Simulation summary

Crystal  Space group  System  Theory  Result
SrAlGe3  I4mm  -  r2SCAN  plasma energy 6.20 eV; root mean square (RMS) electron velocity on the Fermi surface 10.9 ×10⁵ m/s; ρ0λ product 15.0 ×10⁻¹⁶ Ω m²; lowest Drude plasma frequency 1.53 eV; largest principal value of ωp 7.52 eV; resistivity scaling figure of merit ρλ for the best axis 10.3 ×10⁻¹⁶ Ω m²
HfCoZn3  P21/m  -  r2SCAN  imaginary part of the interband dielectric function at 0.5 eV 91; imaginary part of the interband dielectric function at 0.75 eV 50; imaginary part of the interband dielectric function at 1 eV 44; imaginary part of the interband dielectric function at 1.25 eV 38; imaginary part of the interband dielectric function at 1.5 eV 30; imaginary part of the interband dielectric function at 2 eV 24
Ca2SeAt2  R-3m  -  r²SCAN+rVV10  ΔEf -1.86 eV atom⁻¹
ordered W0.5Mo0.5MnP2  P-6m2  -  r²SCAN + spin-orbit coupling  MAE/V 2.48 MJ/m³; E_MAE 0.86 meV per magnetic atom
V4Mn3Ni  Pmmm  -  r2SCAN  V 3d PDOS per atom integrated over occupied states 3.9; V 3d-band center vs. EF (occupied states) -2.06 eV; Mn 3d PDOS per atom integrated over occupied states 5.8; Mn 3d-band center vs. EF (occupied states) -2.58 eV; Ni 3d PDOS per atom integrated over occupied states 8.8; Ni 3d-band center vs. EF (occupied states) -2.66 eV
GeSCl2  Pnna  -  r²SCAN+rVV10  energy above the convex hull 8 meV atom⁻¹; energy of cohesion 3.30 eV atom⁻¹; crystallographic density Dx 2.72 g/cm³
Sc4InBiO  Cmcm  -  r2SCAN  electronic density of states at the Fermi level N(EF) 0.48 per eV per atom
Pt2AgAu  C2/m  -  r2SCAN  imaginary part of the interband dielectric function at 0.5 eV 64; imaginary part of the interband dielectric function at 0.75 eV 40; imaginary part of the interband dielectric function at 1 eV 29; imaginary part of the interband dielectric function at 1.25 eV 22; imaginary part of the interband dielectric function at 1.5 eV 18; imaginary part of the interband dielectric function at 2 eV 14
CoNi  P4/nmm  -  r2SCAN  main component Vzz of the EFG tensor at Co 1.24 ×10²¹ V/m²; asymmetry parameter of the electric field gradient at Co 0.00; modulus of the cobalt nuclear quadrupole coupling e²Qq/h 12.6 MHz; highest nuclear quadrupole resonance frequency of cobalt 2.70 MHz; main component Vzz of the EFG tensor at Ni -0.72 ×10²¹ V/m²; asymmetry parameter of the electric field gradient at Ni 0.00
Ti3RhAl2C  Fd-3m  -  r2SCAN  modulus of elasticity in shear 111 GPa; modulus of elasticity in tension 276 GPa; transverse contraction ratio 0.24; crystallographic density Dx 5.38 g/cm³; hydrostatic bulk modulus 178 GPa; A^U 0.00
NpFeRh2  P4/mmm  -  r2SCAN  imaginary part of the interband dielectric function at 0.5 eV 45; imaginary part of the interband dielectric function at 0.75 eV 33; imaginary part of the interband dielectric function at 1 eV 29; imaginary part of the interband dielectric function at 1.25 eV 25; imaginary part of the interband dielectric function at 1.5 eV 25; imaginary part of the interband dielectric function at 2 eV 21
Ac2GeBr2  R-3m  -  r²SCAN+rVV10  ab-plane effective electron mass 0.31 m0; c-axis electron effective mass 2.3 m0
Zr5Mo  P4/mmm  -  r2SCAN  Zr 4d PDOS per atom integrated over occupied states 3.1; Zr 4d-band center vs. EF (occupied states) -1.39 eV; Mo 4d PDOS per atom integrated over occupied states 5.4; Mo 4d-band center vs. EF (occupied states) -1.58 eV
PdZrF6  Fm-3m  -  r2SCAN  mean Bader charge on palladium atoms 1.44 e; mean Bader charge on zirconium atoms 2.90 e; mean Bader charge on fluorine atoms -0.72 e
Ba2GaZrSe5  Cmc21  -  r²SCAN+rVV10  main component Vzz of the EFG tensor at Ga 6.77 ×10²¹ V/m²; asymmetry parameter of the electric field gradient at Ga 0.93; modulus of the gallium nuclear quadrupole coupling e²Qq/h 28.0 MHz; highest nuclear quadrupole resonance frequency of gallium 15.9 MHz; main component Vzz of the EFG tensor at Zr -1.57 ×10²¹ V/m²; asymmetry parameter of the electric field gradient at Zr 0.23
Sm(SeO3)Cl  Pnma  -  r2SCAN  bulk-to-shear modulus ratio 2.11; vl 3.82 km/s; S-wave velocity VS 2.06 km/s; mean sound speed 2.30 km/s; characteristic Debye temperature Θ 254 K; minimum phonon thermal conductivity 0.61 W/m·K
Nb12RhPt3  Pmmm  -  r2SCAN  electronic density of states at the Fermi level N(EF) 1.10 per eV per atom
NaY2RuO6  P21/c  -  r2SCAN  cell volume per atom 12.1 Å3/atom
Zr3Pd3Zn2Al  Amm2  -  r2SCAN  ΔEf -0.67 eV atom⁻¹
C6H10Cl6N4Sn  P21/c  119Sn Mössbauer resonance  r²SCAN+rVV10  Sn isomer shift δ (vs. CaSnO3 or SnO2) 0.67 mm/s; Mössbauer quadrupole splitting of tin -0.23 mm/s; main component Vzz of the EFG tensor at Sn 2.80 ×10²¹ V/m²; asymmetry parameter of the electric field gradient at Sn 0.28
cerium tetraboride  P4/mbm  -  r2SCAN  reflectivity for light of wavelength 450 nm 53 %; reflectivity for light of wavelength 550 nm 57 %; reflectivity for light of wavelength 633 nm 49 %; reflectivity for light of wavelength 650 nm 46 %
C18H10Cd2N4O12  C2/m  -  r²SCAN+rVV10  energy above the convex hull 261 meV atom⁻¹; energy of cohesion 5.24 eV atom⁻¹; crystallographic density Dx 2.44 g/cm³
NaPu(CO3)2  Pmc21  -  r2SCAN  cell volume per atom 11.6 Å3/atom
D019 Mg3Sn  -  -  r2SCAN  K0 47 GPa